Q³ α-cristobalite SiO₂(101) surface (4.9 SiOH nm⁻²), band of the Si-O stretch of OH bonded to Si (mixed with the bend of OH bonded to Si; motion of the slab's own bonds; one mode per cell) at the reacting site before the step O-Hf(OMe)3* → O-HfH(OMe)2* + H2C=O (earlier: Hf(OMe)4 monomer binds at O-H and loses OMe as MeOH), simulation cell of 1.6 nm²; r2SCAN+rVV10 (remark: such values missed their lab check in r2SCAN+rVV10); harmonic wavenumber 999 cm-1